formula, symmetry, system, method, remark, result
surface-bound Al(N(CH3)2)(CH3)2 on the (110) facet of gamma-phase TiAl terminated by aluminum atoms, -, -, rev-vdW-DF2, "some starts fell apart, so it may be short-lived", vibrational zero-point energy change accompanying adsorption 0.04 eV; adsorbate net charge from Bader charge analysis -0.85 e; Δφ on adsorption at 1.37 nm² per adsorbate -0.35 eV; highest harmonic wavenumber of the adsorbate 3005 1/cm
gaseous toluene, -, -, r2SCAN-D4//ωB97X-D3(BJ), this method's mean absolute error is over its lab check's limit, IP_vert 8.73 eV
amorphous In-Ga-Zn-O (In:Ga:Zn = 4:1:1), -, "O atom (bonded to 2 In and 2 Zn; 2.76 Å from the defect) at interstitial H (charge -1; as a hydroxyl; nearest metals In at 2.5 Å, Zn at 2.6 Å, In at 2.7 Å, In at 2.7 Å and In at 3.0 Å)", LAK on r2SCAN geometries, "such values missed their lab check; a learned potential made the glass; it may ionize in a larger cell; metals trap two of the electrons, and in HSE06 such forms are almost never as stable as charge +1", NQCC C_Q for ¹⁷O -1.07 MHz
an isolated pair of neutral N and Ag atoms, -, "lowest electronic state found, head-on collision, by centre-of-mass energy", scalar-relativistic r2SCAN, not checked against measurements, minimum internuclear distance at a collision energy of 1 eV 1.560 Å; minimum internuclear distance at a collision energy of 3 eV 1.460 Å; minimum internuclear distance at a collision energy of 10 eV 1.282 Å; minimum internuclear distance at a collision energy of 30 eV 1.076 Å; minimum internuclear distance at a collision energy of 100 eV 0.835 Å; minimum internuclear distance at a collision energy of 300 eV 0.637 Å
amorphous In-Ga-Zn-O (In:Ga:Zn = 3:1:2), -, "O atom (neighbours In at 2.03 Å (which has 5 O), In at 2.05 Å (6 O), In at 2.08 Å (6 O)), no defects, quench #3", HSE06 ΔSCF on r2SCAN geometries, not checked against measurements; a learned potential made the glass, XPS chemical shift ΔEb of the O 1s level relative to its mean in the defect-free film -0.18 eV
amorphous InZnO_x (In/Zn = 1/3), -, "O atom (bonded to 2 In and 2 Zn; 2.75 Å from the defect) at an O vacancy (charge +2; the missing O was bonded to 2 In and 1 Zn; nearest metals In at 2.3 Å, Zn at 2.3 Å, In at 2.7 Å, Zn at 2.8 Å and Zn at 2.9 Å)", HSE06 on r2SCAN geometries, such values missed their lab check; a learned potential made the glass, NQCC C_Q for ¹⁷O -2.06 MHz
surface step cyclo[CH2CH2CH2CH2CH2CH2]* → cyclo[CH2CH2CH2CH2CH2CH]* + H* on the Si-terminated C54-TiSi2(111) surface, -, -, harmonic transition-state theory on rev-vdW-DF2, this method missed its lab check on barriers, "log10 of the rate constant of the forward reaction in s⁻¹ at 200 °C -2.3; log10 of the rate constant of the forward reaction in s⁻¹ at 300 °C 0.2; log10 of the rate constant of the forward reaction in s⁻¹ at 400 °C 1.9; common logarithm of the rate constant of the back reaction in s⁻¹ per site, at 300 °C and unit coverages 1.4; log10 of the reactive sticking coefficient at 300 °C -11.5"
clean W(110), -, "tetrakis(dimethylamido)hafnium adsorbed on a full inhibitor layer of methanethiol (bound by MeSH → CH3S* + ½ H2; 8.1 per nm²), 1.48 nm² surface unit cell, gas-phase pressure of 10 Pa", transition-state theory on rev-vdW-DF2//r2SCAN+rVV10, not checked against measurements; with estimated vibrations, "log10 of the fractional coverage of physisorbed or chemisorbed intact molecules in equilibrium with the gas at 250 °C, not counting reactions -10.0"
Ge, Fd-3m, "interstitial Li at the extrinsic stacking fault on (111), charge +1, relative to its lowest site in the bulk", HSE06 on r2SCAN geometries (VASP), not checked against measurements, relative energy of the site adjacent to 4 germanium atoms at a distance of 0.4 Å from the middle of the fault -0.038 eV; relative energy of the site adjacent to 6 germanium atoms at a distance of 3.3 Å from the middle of the fault -0.084 eV
"P42/nmc ZrO2 containing 6.25 cation% Y, 6.25 cation% Gd and compensating vacancies on 3.12% of O sites", -, "fully relaxed Zr28Y2Gd2O62 supercell, one special quasi-random structure", PBEsol, the same calculation in r2SCAN+rVV10 missed its lab check, "orientationally averaged static dielectric constant, clamped cell 36.3; minimum principal value of the static relative permittivity tensor at fixed strain 32.2; intermediate principal clamped static permittivity ε^S 36.3; highest principal component of the static clamped-strain permittivity 40.3"
first intermediate in the aqueous cleavage of the Si-N bond of SiCl(OH)2-NHSiH3 (a cluster model of nitride with leftover Cl) by water, -, "3 further explicit waters, in pure water, associative path; at this point: adduct", ωB97M-V/SMD//B3LYP-D4, -, Si–N(leaving group) Wiberg bond index 0.79; net atomic charge of the silicon centre from intrinsic atomic orbitals 1.75 e; partial charge on the leaving nitrogen from intrinsic atomic orbital analysis -1.19 e
amorphous SiO2 film surface with an areal OH density of 4.1/nm², -, "reaction O-H* + Ru(tmm)(CO)3 → O-Ru(CO)3(tmm·H)* (Ru(tmm)(CO)3 = tricarbonyl(trimethylenemethane)ruthenium) at a full inhibitor layer of 1,2,4-triazole (bound by triazole + OH* → C2H2N3* + H2O; 3.4 per nm²), less one molecule per cell,, 1.45 nm² supercell", r2SCAN+rVV10, one patch of a glass that a learned potential made; the slab has a lower form, reacting H-C distance at the transition state 1.23 Å; reacting Ru-O distance at the transition state 3.09 Å; reacting O-H distance at the transition state 1.50 Å; reacting Ru-C distance at the transition state 2.54 Å